A two-dimensional (2D) nanosheet of ordered Sn0.75Ge0.25Te0.75S0.25Se was studied in DFT-LDA (remark: doubtful: the cell and its end members may not have kept one structure), where its mixing enthalpy ΔH_mix with respect to Sn3GeS4Se4 and Sn3GeTe4Se4 in the same 2D structure equals 0.905 meV/atom.